Calculated properties

compound	space group	system	functional	remark	result
Ta2TiVC4	Pmmm	+0.8% biaxial strain in the (010) plane	DFT (PBEsol)	-	longest center-to-vertex distance in the C coordination polyhedron 2.208 angstrom; εzz (z normal to the (010) plane) -0.257 %
Lu1 O8 Sc1 Ta2	P2	-	DFT (PBEsol)	-	min. optical phonon freq. at Γ (imag. as negative) 97.56 cm-1
AlBNSb	R3m	-	PET-OMAD-S (machine-learned potential)	-	atomic volume 14 Å³/atom
InGaSe2	P-6m2	-	rSCAN	doubtful: it includes the strain energy of another functional's geometry	E_f -0.7 eV per atom